Calculated properties

Task: estimate the hybrid DFT (HSE06) result for Na2SrAg2Sb2 [No. 166].
Answer: calculated least direct gap 0.67 eV, calculated band gap with spin-orbit coupling 0.21 eV and calculated least direct gap with spin-orbit coupling 0.50 eV

Task: estimate the r2SCAN+U result for olivine MgMnSiO4.
Answer: shear modulus 62.8 GPa, Young's modulus 162 GPa, Poisson ratio 0.29, density 3.68 g/cm³, hydrostatic bulk modulus 127 GPa and universal anisotropy index 0.34

Q: What does DFT (r2SCAN) give for Dy2Al3Ge4 [No. 64]?
A: The mean Bader basin volume (Dy) is 17.1 Å³, the mean Bader basin volume (Al) is 9.3 Å³ and the mean Bader basin volume (Ge) is 27.4 Å³.

Q: What does r2SCAN+rVV10 give for Cs4In2S5 [No. 2]?
A: The volume is 34.3 Å³ per atom.